DFT results

Ti₆PdSe₂ (P6̄2m, hexagonal)
functional: PET-OMat-S (machine-learned potential)
shear modulus (Hill average): 60.60 GPa
Young's modulus (Hill average): 157.4 GPa
elastic constant C11: 216.2 GPa
elastic constant C12: 103.5 GPa
elastic constant C13: 85.74 GPa
elastic constant C33: 196.5 GPa

Pb₃Ge₅Se₂Te₆ (Cm, monoclinic)
functional: PET-OMat-S (machine-learned potential)
shear modulus (Hill average): 15.32 GPa
Young's modulus (Hill average): 38.97 GPa
Poisson's ratio (Hill average): 0.272
longitudinal speed of sound in a polycrystal: 2.729 km/s
transverse speed of sound in a polycrystal: 1.528 km/s
elastic Debye temperature: 162.6 K

Ti₂Co₃Al₃ (P4mm, tetragonal)
functional: EAM (force field)
shear modulus (Hill average): 42.63 GPa
Young's modulus (Hill average): 112.2 GPa
elastic constant C11: 143.0 GPa
elastic constant C12: 80.90 GPa
elastic constant C13: 86.99 GPa
elastic constant C33: 123.3 GPa

SiSeO (P31)
functional: PET-MAD-S 1.6 (machine-learned potential)
shear modulus (Hill average): 28.30 GPa
Young's modulus (Hill average): 70.43 GPa
elastic constant C11: 72.28 GPa
elastic constant C12: 27.38 GPa
elastic constant C13: 30.62 GPa
elastic constant C33: 95.14 GPa

HgGeS (Pmn2₁, orthorhombic)
functional: PET-OMAD-S (machine-learned potential)
shear modulus (Hill average): 10.76 GPa
Young's modulus (Hill average): 28.00 GPa
Poisson's ratio (Hill average): 0.301
longitudinal speed of sound in a polycrystal: 2.242 km/s
transverse speed of sound in a polycrystal: 1.197 km/s
elastic Debye temperature: 141.0 K

Mn₂CuAl₂Ga (I4/mmm, tetragonal)
functional: PET-OMat-S (machine-learned potential)
shear modulus (Hill average): 64.75 GPa
Young's modulus (Hill average): 166.8 GPa
elastic constant C11: 207.7 GPa
elastic constant C12: 92.41 GPa
elastic constant C13: 107.3 GPa
elastic constant C33: 157.2 GPa

Sc₂BiSe (R3m, rhombohedral)
functional: PET-MAD-S 1.6 (machine-learned potential)
shear modulus (Hill average): 37.58 GPa
Young's modulus (Hill average): 95.10 GPa
elastic constant C11: 107.1 GPa
elastic constant C12: 33.21 GPa
elastic constant C13: 53.69 GPa
elastic constant C33: 119.2 GPa

PdCuIn₂Bi₄ (P3m1, trigonal)
functional: PET-OMat-S (machine-learned potential)
shear modulus (Hill average): 8.78 GPa
Young's modulus (Hill average): 24.90 GPa
elastic constant C11: 66.35 GPa
elastic constant C12: 46.44 GPa
elastic constant C13: 41.04 GPa
elastic constant C33: 62.25 GPa

Ni₇Cd (Fm3̄m, cubic)
functional: r2SCAN
remark: doubtful
shear modulus (Hill average): 82.84 GPa
Young's modulus (Hill average): 216.6 GPa
elastic constant C11: 250.7 GPa
elastic constant C12: 155.1 GPa
elastic constant C44: 119.7 GPa
Poisson's ratio (Hill average): 0.307

BaAl₂Zr₂O₈ (P3̄, trigonal)
functional: SevenNet-l3i5 (machine-learned potential)
shear modulus (Hill average): 23.01 GPa
Young's modulus (Hill average): 61.49 GPa
elastic constant C11: 103.0 GPa
elastic constant C12: 50.57 GPa
elastic constant C13: 43.65 GPa
elastic constant C33: 85.85 GPa

CaAg₆Sn₂ (P4/mmm, tetragonal)
functional: SevenNet-l3i5 (machine-learned potential)
remark: doubtful: it relaxed to a cell whose proportions differ from the given one's by over 8%
shear modulus (Hill average): 14.23 GPa
Young's modulus (Hill average): 39.53 GPa
elastic constant C11: 72.82 GPa
elastic constant C12: 44.89 GPa
elastic constant C13: 56.70 GPa
elastic constant C33: 80.44 GPa

Mg₂ScWO₆ (C2/m, monoclinic)
functional: SevenNet-0 (machine-learned potential)
shear modulus (Hill average): 69.86 GPa
Young's modulus (Hill average): 182.5 GPa
Poisson's ratio (Hill average): 0.306
longitudinal speed of sound in a polycrystal: 6.811 km/s
transverse speed of sound in a polycrystal: 3.599 km/s
elastic Debye temperature: 530.7 K

MgHg3S2Se2 (R3m), on the lattice of MgCd3S2Se2
functional: SevenNet-l3i5 (machine-learned potential)
shear modulus (Hill average): 13.46 GPa
Young's modulus (Hill average): 37.05 GPa
elastic constant C11: 70.87 GPa
elastic constant C12: 40.92 GPa
elastic constant C13: 36.98 GPa
elastic constant C33: 80.10 GPa

YSc2Al2N5 (R3m)
functional: PET-OMAD-S (machine-learned potential)
shear modulus (Hill average): 136.4 GPa
Young's modulus (Hill average): 334.2 GPa
elastic constant C11: 405.8 GPa
elastic constant C12: 117.7 GPa
elastic constant C13: 78.71 GPa
elastic constant C33: 460.0 GPa

LiCuSe (P6₃/mmc, hexagonal)
functional: PBEsol
shear modulus (Hill average): 17.45 GPa
Young's modulus (Hill average): 47.03 GPa
elastic constant C11: 140.4 GPa
elastic constant C12: 95.11 GPa
elastic constant C13: 23.32 GPa

KInSe2 (R-3m), on the lattice of AgInSe2
functional: SevenNet-l3i5 (machine-learned potential)
shear modulus (Hill average): 23.52 GPa
Young's modulus (Hill average): 64.93 GPa
elastic constant C11: 118.9 GPa
elastic constant C12: 75.66 GPa
elastic constant C13: 80.91 GPa
elastic constant C33: 103.6 GPa

Al4NP2As (Pm)
functional: GFN1-xTB (tight binding)
shear modulus (Hill average): 34.20 GPa
Young's modulus (Hill average): 88.46 GPa
Poisson's ratio (Hill average): 0.293
Vickers hardness (empirical estimate): 5.165 GPa
longitudinal speed of sound in a polycrystal: 6.434 km/s
transverse speed of sound in a polycrystal: 3.481 km/s

BaCa₃Ni₆Cu₂ (R3m, rhombohedral)
functional: MACE-MPA-0 (machine-learned potential)
shear modulus (Hill average): 32.04 GPa
Young's modulus (Hill average): 83.87 GPa
elastic constant C11: 122.2 GPa
elastic constant C12: 51.79 GPa
elastic constant C13: 48.64 GPa
elastic constant C33: 116.2 GPa

ordered Sr₀.₂₅Ca₀.₇₅Cu (P3m1, trigonal)
functional: PET-OMat-S (machine-learned potential)
shear modulus (Hill average): 14.32 GPa
Young's modulus (Hill average): 37.10 GPa
elastic constant C11: 61.33 GPa
elastic constant C12: 30.98 GPa
elastic constant C13: 15.52 GPa
elastic constant C33: 38.40 GPa

NbAg7 (Fm-3m)
functional: PBEsol
remark: doubtful: the cells may be in different spin or electronic states, so their differences needn't come from the stated change
shear modulus (Hill average): 36.68 GPa
Young's modulus (Hill average): 100.3 GPa
elastic constant C11: 152.9 GPa
elastic constant C12: 113.8 GPa
elastic constant C44: 55.78 GPa

NaMgSbCl₆ (P312, trigonal)
functional: BLYP
shear modulus (Hill average): 9.69 GPa
Young's modulus (Hill average): 25.75 GPa
elastic constant C11: 45.08 GPa
elastic constant C12: 24.36 GPa
elastic constant C13: 16.25 GPa

Ga5ScN6 (Pmm2), on the lattice of Ga5AlN6
functional: PBEsol
shear modulus (Hill average): 79.28 GPa
Young's modulus (Hill average): 212.5 GPa
Poisson's ratio (Hill average): 0.340
longitudinal speed of sound in a polycrystal: 7.452 km/s
transverse speed of sound in a polycrystal: 3.667 km/s

YCu₂Si (Cmcm, orthorhombic)
functional: PET-OMAD-S (machine-learned potential)
shear modulus (Hill average): 50.48 GPa
Young's modulus (Hill average): 130.5 GPa
Poisson's ratio (Hill average): 0.293
longitudinal speed of sound in a polycrystal: 5.179 km/s
transverse speed of sound in a polycrystal: 2.804 km/s
elastic Debye temperature: 371.4 K

Cd3Zn4Te7 (Cm)
functional: Stillinger-Weber (force field)
shear modulus (Hill average): 20.23 GPa
Young's modulus (Hill average): 53.25 GPa
Poisson's ratio (Hill average): 0.316
longitudinal speed of sound in a polycrystal: 3.610 km/s
transverse speed of sound in a polycrystal: 1.872 km/s
elastic Debye temperature: 199.3 K

Rh₃NiAl₄ (P4/mmm, tetragonal)
functional: SevenNet-0 (machine-learned potential)
shear modulus (Hill average): 35.91 GPa
Young's modulus (Hill average): 100.9 GPa
elastic constant C11: 217.2 GPa
elastic constant C12: 173.9 GPa
elastic constant C13: 162.4 GPa
elastic constant C33: 183.4 GPa

Ni₂CoTaO₆ (R3, rhombohedral)
functional: PET-OMat-S (machine-learned potential)
shear modulus (Hill average): 74.67 GPa
Young's modulus (Hill average): 196.9 GPa
elastic constant C11: 294.1 GPa
elastic constant C12: 140.3 GPa
elastic constant C13: 125.5 GPa
elastic constant C33: 261.9 GPa

Cd2Hg2SeTe3 (P3m1)
functional: Stillinger-Weber (force field)
shear modulus (Hill average): 18.05 GPa
Young's modulus (Hill average): 47.69 GPa
elastic constant C11: 70.42 GPa
elastic constant C12: 33.69 GPa
elastic constant C13: 29.86 GPa
elastic constant C33: 72.47 GPa

Ti6Al2C (Fm-3m)
functional: SevenNet-0 (machine-learned potential)
shear modulus (Hill average): 24.53 GPa
Young's modulus (Hill average): 69.07 GPa
Poisson's ratio (Hill average): 0.407
longitudinal speed of sound in a polycrystal: 6.120 km/s
transverse speed of sound in a polycrystal: 2.418 km/s
elastic Debye temperature: 327.0 K

Zr₅W₂ (R3̄m, rhombohedral)
functional: PET-MAD-S 1.6 (machine-learned potential)
remark: doubtful: the cells may differ in a second way, such as a distortion that only some of them made, so their differences needn't come from the stated change
shear modulus (Hill average): 21.12 GPa
Young's modulus (Hill average): 59.22 GPa
elastic constant C11: 142.7 GPa
elastic constant C12: 83.15 GPa
elastic constant C13: 64.59 GPa
elastic constant C33: 197.0 GPa

Cs2KMoF6 (Fm-3m)
functional: PBEsol
shear modulus (Hill average): 16.81 GPa
Young's modulus (Hill average): 43.92 GPa
elastic constant C11: 80.12 GPa
elastic constant C12: 16.58 GPa
elastic constant C44: 10.66 GPa
largest spin moment on one atom: 2.505 μB

ScPt₆Bi (P4/mmm, tetragonal)
functional: SevenNet-l3i5 (machine-learned potential)
shear modulus (Hill average): 44.58 GPa
Young's modulus (Hill average): 123.7 GPa
elastic constant C11: 235.8 GPa
elastic constant C12: 143.5 GPa
elastic constant C13: 163.0 GPa
elastic constant C33: 231.2 GPa

V2GaSi (P63/mmc)
functional: PET-OMAD-S (machine-learned potential)
shear modulus (Hill average): 71.17 GPa
Young's modulus (Hill average): 180.3 GPa
elastic constant C11: 188.8 GPa
elastic constant C12: 63.53 GPa
elastic constant C13: 123.1 GPa
elastic constant C33: 188.9 GPa